| Compound | Space group | System | Method | Remark | Result |
|---|---|---|---|---|---|
| NbAs | I41md | free-standing 0.68 nm thick (112) film, 6 atomic layers, unlike faces with the top one Nb-terminated, with 3.2 O atoms/nm² adsorbed in an ordered layer on the top face, 300 K, current along [1-10] | r2SCAN meta-GGA | not checked against measurements; magnetic here, unlike the bulk, perhaps spuriously; functionals differ widely on its moments; very sensitive to the Fermi level | ballistic conductance divided by width (G_b/W) 0.298 G₀/nm; area-normalized ballistic conductance 0.0340 ×10¹⁵ S/m²; Sharvin conductance per unit area relative to the bulk value 0.605; σ/σ_bulk (same constant τ) 0.211; relative contribution of the majority spin channel to the total ballistic conductance 88 % |
| cubic Nb (niobium) | Im-3m | isolated 0.7 nm thick (110) slab, slab of 3 atomic layers, ordered H adlayer (6.4 atoms/nm²) on the top surface, 300 K, transport along [1-1-1] | r2SCAN meta-GGA | not checked against measurements | ballistic conductance divided by width (G_b/W) 9.94 G₀/nm; area-normalized ballistic conductance 1.09 ×10¹⁵ S/m²; Sharvin conductance per unit area relative to the bulk value 0.591; σ/σ_bulk (same constant τ) 0.457; ballistic conductance relative to the clean film along the same crystal direction 0.783 |
| Ti | P63/mmc | free-standing 0.51 nm thick (10-10) film, 4 atomic layers, both faces Ti-terminated and cut 0.85 Å above the next layer, 300 K, current along [1-210] | r2SCAN meta-GGA | not checked against measurements; a lower magnetic state may have been missed; magnetic here, unlike the bulk, perhaps spuriously; functionals differ widely on its moments | ballistic electrical conductance per unit width with a rigid -0.2 eV shift of the Fermi level 6.48 G₀/nm; ballistic electrical conductance per unit width with a rigid -0.1 eV shift of the Fermi level 6.62 G₀/nm; ballistic electrical conductance per unit width with a rigid +0.1 eV shift of the Fermi level 5.09 G₀/nm; ballistic electrical conductance per unit width with a rigid +0.2 eV shift of the Fermi level 5.30 G₀/nm |
| hexagonal NbSi2 (niobium disilicide) | P6_222 | isolated 1.13 nm thick (10-11) slab, 29 atomic layers, symmetric Si termination, as-cut d_12 = 0.67 Å to the subsurface Si layer, T = 300 K, I ∥ [11-2-3] | PBEsol on rescaled r²SCAN geometries | not checked against measurements; partly reconstructed from the ideal cut | ballistic conductance divided by width (G_b/W) 3.67 G₀/nm; area-normalized ballistic conductance 0.252 ×10¹⁵ S/m²; Sharvin conductance per unit area relative to the bulk value 0.668; σ/σ_bulk (same constant τ) 0.322 |